Computed values

DFT (PBEsol) gives an orthorhombic BaB$_5$O$_4$(0 1 0) slab (Pmn2$_1$, no. 31) an E$_{surf}$ of 1.40 J/m². r2SCAN meta-GGA predicts that the (3-1-21) surface of TaMn2Fe6 (R-3) has a vacuum work function of 3.90 eV. r2SCAN+rVV10 predicts that monoclinic ScSb$_3$Te$_6$ (C2/m, no. 12) has a volume of 32.5 Å3/atom. r2SCAN meta-GGA predicts that hexagonal In$_3$La$_2$Li (P6/mmm, no. 191) has a crystal density of 6.25 g/cm3, an energy relative to competing phases of 21 meV per atom, an atomization energy per atom of 3.37 eV/atom and a DOS at E$_F$ of 0.53 per eV per atom. r2SCAN meta-GGA predicts that YGe3N5 (P213) has a volume of 12.4 Å3/atom. r2SCAN+rVV10 gives orthorhombic HfTe$_2$Se$_3$ (Cmcm, no. 63) a magnetic moment of 0.00 μB per atom. r2SCAN meta-GGA gives monoclinic CaB$_2$SeO$_6$ (P2$_1$/c, no. 14) (spin polarisation off) a theoretical electronic band gap of 4.78 eV. r2SCAN meta-GGA gives PdNbO4 (I4/mcm) a maximum local moment m$_{max}$ of 0.39 μ_B, a spontaneous magnetization of 0.00 T and an energy of the lowest non-ferromagnetic order relative to the ferromagnetic state of -22 meV per magnetic atom. r2SCAN meta-GGA gives tetragonal BeO$_6$ (I$\bar{4}$2d, no. 122) a maximum local moment m$_{max}$ of 0.31 μ_B, a spontaneous magnetization of 0.00 T and an energy of the lowest non-ferromagnetic order relative to the ferromagnetic state of -2 meV per magnetic atom. diffusion Monte Carlo on cohesion (with LDA's fixed nodes) predicts that tetragonal Sr$_3$SiO$_5$ (P4/ncc, no. 130) has a DMC cohesive energy of 5.82 eV/atom. r2SCAN meta-GGA predicts that monoclinic FeMn$_3$B$_{16}$ (P2/m, no. 10) has a maximum local moment m$_{max}$ of 0.72 μ_B, a Fermi-level spin polarization magnitude of 15 % and an energy of the lowest non-ferromagnetic order relative to the ferromagnetic state of -14 meV per magnetic atom. r2SCAN meta-GGA predicts that hexagonal YAlB$_2$O$_6$ (P6$_3$/m, no. 176) has a theoretical electronic band gap of 6.21 eV. r2SCAN meta-GGA gives a monoclinic Mo$_2$O$_3$(1 0 $\bar{1}$) slab (P2$_1$/m, no. 11) an E$_{surf}$ of 0.74 J/m². r2SCAN meta-GGA predicts that an orthorhombic PdFe$_2$Mn(0 0 1) slab (Immm, no. 71) has an E$_{surf}$ of 1.93 J/m². the RPA on the volume (on r2SCAN's orbitals) gives rhombohedral Mo$_4$HfC$_5$ (R$\bar{3}$m, no. 166) a RPA equilibrium volume of 10.61 Å3/atom. r2SCAN+U gives TiIrF5 (Cmmm) a theoretical electronic band gap of 0.00 eV.